[LDA] Rb2CdPb in Cmcm, No. 63: calculated gap between filled and empty levels = 0.000 eV
[evGW@r2SCAN] In2GaAl3N6 in R3, No. 146, neutral indium vacancy (site 1 of 2), 48-atom host supercell: calculated gap between filled and empty levels = 1.557 eV